First-principles data

[r2SCAN meta-GGA] orthorhombic VMoP2 (Imm2): reflectance at 450 nm = 44 %, reflectance at 550 nm = 53 %, reflectance at 633 nm = 52 %, reflectance at 650 nm = 52 %
[r2SCAN meta-GGA] La4FeGa (P-1): formation energy from the elements = -0.14 eV/atom
[r2SCAN meta-GGA] Na4LiPu3O12 (Im-3m): calculated bandgap = 0.21 eV
[r2SCAN meta-GGA] monoclinic TlCr2PaO8 (C2/m): fully spin-polarised energy range at the top of the valence band = 2.30 eV, spin splitting between the conduction band edges = 0.60 eV